According to HSE, TiGa3N4 (Pm-3m, cubic) has an electronic DOS in a window of about ±0.4 eV centered on the Fermi energy of 0.205 states/eV per atom.

At the PBEsol+SOC level, Au2Cu (C2/m, monoclinic) shows an electronic DOS in a window of about ±0.4 eV centered on the Fermi energy of 0.314 states/eV per atom.

According to GGA-PBEsol, ZrTiTa2Ge2 (I4mm, tetragonal) has an electronic DOS in a window of about ±0.4 eV centered on the Fermi energy of 0.566 states/eV per atom and a largest normal-mode wavenumber at the simulation cell's Brillouin-zone center of 269.6 cm^-1.

At the GGA-PBEsol level, Ti2RuSi2 (C2/m, monoclinic) (remark: doubtful: the average over energy may be far from the value at the Fermi level itself, and can even change the other way) shows an electronic DOS in a window of about ±0.4 eV centered on the Fermi energy of 0.712 states/eV per atom.

According to MS-B86bl, Cu2SiO4 (I-42d) has an electronic DOS in a window of about ±0.4 eV centered on the Fermi energy of 0.378 states/eV per atom, a spin polarisation of the electronic states near the Fermi level of -69.17 % and a largest atomic spin magnetic moment of 0.701 Bohr magnetons.

At the r²SCAN-L level, Sr2Au (P-3m1, trigonal) shows an electronic DOS in a window of about ±0.4 eV centered on the Fermi energy of 0.776 states/eV per atom.

At the GGA-PBEsol level, Cs2RuBr5Cl (I4mm) shows an electronic DOS in a window of about ±0.4 eV centered on the Fermi energy of 0.464 states/eV per atom, a spin polarisation of the electronic states near the Fermi level of -86.83 %, an arithmetic mean of the Voigt and Reuss shear moduli of 6.20 GPa, an isotropic Young's modulus in the Voigt–Reuss–Hill (VRH) scheme of 15.84 GPa, a largest normal-mode wavenumber at the simulation cell's Brillouin-zone center of 300.4 cm^-1 and a largest atomic spin magnetic moment of 1.297 Bohr magnetons.

According to r²SCAN, spinel MgTi2O4 (uniaxial [001] strain of +1%) has an electronic DOS in a window of about ±0.4 eV centered on the Fermi energy of 0.593 states/eV per atom, an E_strained − E_unstrained of 0.474 meV/atom and a longitudinal stress in uniaxial tension (+) or compression (−) of 1.413 GPa.

At the DFT-LDA level, La2ZnHgHf2As6 (Pm, monoclinic) shows an electronic DOS in a window of about ±0.4 eV centered on the Fermi energy of 0.171 states/eV per atom.

At the rev-vdW-DF2 level, Cr2NiPtN (P4/mmm, tetragonal) shows an electronic DOS in a window of about ±0.4 eV centered on the Fermi energy of 1.150 states/eV per atom, a spin polarisation of the electronic states near the Fermi level of 28.09 % and a largest atomic spin magnetic moment of 1.847 Bohr magnetons.

According to SG4, SnSi7C2Ge6 (Imm2, orthorhombic) has an electronic DOS in a window of about ±0.4 eV centered on the Fermi energy of 0.227 states/eV per atom.

According to GGA-PBEsol, permingeatite (Cu3SbSe4) has an electronic DOS in a window of about ±0.4 eV centered on the Fermi energy of 0.390 states/eV per atom.